Calculated properties

compound  system  theory  remark  result
Si(111) with a monolayer of Br (one on each outermost Si atom)  etch step (*Si)3SiBr + HF(g) → (*Si)2SiBrF + *SiH (HF breaking the Si-Si back bond), simulation cell of 1.15 nm²  HSE06-D3(BJ)//r2SCAN+rVV10  r2SCAN+rVV10 missed its lab check on barriers; a higher saddle may lie on the way; other bonds change too  barrier height ΔE‡ above the adsorbed pre-reaction complex 2.83 eV; energy of the transition state with respect to the infinitely separated reactants 2.67 eV
otherwise Cl-covered Ge(001)-2×1  reaction BCl3(g) → BCl2* + Cl* (dissociative adsorption) at the two atoms of one dimer (bare Ge and bare Ge), 2.56 nm² cell  r2SCAN+rVV10  this method missed its lab check on barriers; a barrierless path may exist  ΔE‡ (from the adsorbed state) 0.12 eV; E$_{TS}$ − E(separated reactants) -0.43 eV; reverse reaction barrier 0.78 eV; energetic span of the reaction path (largest rise from any state to a later one) 0.12 eV
α-cristobalite SiO$_2$(101) with single silanols (one OH per surface Si) at 4.9 per nm²  reaction O-VO(OiPr)2* → O-VO(OH)(OiPr)* + MeCH=CH2 (alkene elimination; following O-H* + VO(OiPr)3 → O-VO(OiPr)2* + iPrOH; the grafted V is bonded to one O of the surface), A = 1.63 nm² per surface cell  HSE06-D3(BJ)//r2SCAN+rVV10  not checked against measurements  activation energy 1.90 eV; reverse activation energy from the adsorbed products 1.15 eV
β-phase Si$_3$N$_4$(0001) with surface densities of 6.0 nm⁻² for fluorine and 6.0 nm⁻² for NH  ligand transfer F* + SiCl3(CH3) → Cl* + SiFCl2(CH3), which hands Cl to a top Si atom (originally bonded to 3 N and 1 F), surface area of 1.50 nm² per cell  ωB97M-V//r2SCAN+rVV10  r2SCAN+rVV10 missed its lab check on barriers  barrier height measured from the adsorbed state 2.30 eV; E$_{TS}$ − E$_{separated}$ reactants 1.85 eV; reverse activation energy from the adsorbed products 2.25 eV; overall barrier including desorption (largest rise from any state to a later one) 2.30 eV